DFT results

According to r²SCAN, AlInTe₃ (#9) has a D_calc of 4.97 g/cm³, an E_compound − E_competing phases of 3 meV per atom and a cohesive energy (E_coh) of 3.07 eV/atom.
According to rev-vdW-DF2, Sc₂Pd₃S₆ (#12) has a D_calc of 4.65 g/cm³ and an E_compound − E_competing phases of 167 meV per atom.